Calculated properties

Crystal & Space group & Functional & Remark & Result \\
\hline
K$_{2}$PtI$_{3}$Br & Amm2 & SCAN & - & calculated energy band gap 1.48 eV \\
Ta$_{8}$V & I4/mmm & MACE-MPA-0 (machine-learned potential) & without LO-TO splitting & highest-frequency Γ mode without LO–TO splitting 156 cm-1 \\